According to r2SCAN, calibrated, milotaite (PdSbSe) has an isomer shift of ¹²¹Sb of -2.60 mm/s.